Simulation summary

Within r2SCAN+rVV10, Cs2RbBi2Ta3O12 (space group P21/m) is found to have a bulk modulus B0 of 39 GPa. Ta3VN4 (space group P-6m2) was studied in r2SCAN, where its bulk modulus B0 equals 352 GPa. CoFe7Mo12O48 (space group P1) was studied in r2SCAN+U, where its bulk modulus B0 equals 22 GPa. Within r2SCAN, ScHgB (space group R-3m) is found to have a bulk modulus B0 of 100 GPa.